{"compound": "Ni4V3Sb4", "space_group": "I-42m, no. 121", "method": "r2SCAN+rVV10", "ΔHf [eV atom⁻¹]": -0.2}
{"compound": "AlGaO3", "space_group": "R-3, no. 148", "method": "r2SCAN", "D_calc [g/cm³]": 5.30, "signed distance to the hull of all other phases (positive above) [meV per atom]": 13, "atomization energy per atom [eV atom⁻¹]": 5.68}
{"compound": "MnCm2O4", "space_group": "I4/mmm, no. 139", "method": "r2SCAN+U", "ΔHf [eV atom⁻¹]": -3.0}
{"compound": "HgCsCl3", "space_group": "I4/mcm, no. 140", "method": "r2SCAN", "ΔHf [eV atom⁻¹]": -1.4}
{"compound": "RhSb3", "space_group": "Im-3", "experimental value": "density 7.9 g/cm³ (skutterudite, 298 K, X-ray density)", "method": "PBE", "D_calc [g/cm³]": 7.55, "signed distance to the hull of all other phases (positive above) [meV per atom]": -52, "atomization energy per atom [eV atom⁻¹]": 3.84, "density of states at the Fermi level [per eV per atom]": 0.01}
{"compound": "Pd2PtCu", "space_group": "Imma", "method": "r2SCAN", "εd of occupied Cu states [eV]": -2.00}
{"compound": "LaNiPO", "space_group": "P4/nmm", "method": "r2SCAN+rVV10", "D_calc [g/cm³]": 6.21, "signed distance to the hull of all other phases (positive above) [meV per atom]": -37, "atomization energy per atom [eV atom⁻¹]": 6.03, "density of states at the Fermi level [per eV per atom]": 0.33}
{"compound": "Co3Na2I8", "space_group": "R-3m, no. 166", "method": "r2SCAN+U", "cell volume per atom [Å³ per atom]": 34}
{"compound": "CoNa2H5", "space_group": "P4/mmm, no. 123", "method": "PBE", "total magnetic moment per atom [μB per atom]": 0.0}
{"compound": "HfScAsTe", "space_group": "R3m, no. 160", "method": "r2SCAN", "total magnetic moment per atom [μB per atom]": 0.0}
{"compound": "MoLa2O6", "space_group": "I-42m, no. 121", "method": "r2SCAN+rVV10", "D_calc [g/cm³]": 5.29, "atomization energy per atom [eV atom⁻¹]": 6.63}
{"compound": "FeCsF4", "space_group": "P4/mbm, no. 127", "method": "r2SCAN+U", "cell volume per atom [Å³ per atom]": 17}